La$_{2}$CuN$_{2}$ [I4/mmm]
functional: r2SCAN
resistivity from phonons at 300 K (in the basal plane): 20.86 μΩ cm
resistivity from phonons at 300 K (along c): 26.57 μΩ cm
electron-phonon coupling constant λ: 0.317
electrons' mean free path at 300 K: 8.893 nm